First-principles data

Cs2Li2OIBr (I4mm, no. 107) / HSE06 / V/N 29.7 Å³/atom
MnMg3Se4 (P-42m, no. 111) / MACE-MPA-0 (machine-learned potential) / heat of formation -1.06 eV atom⁻¹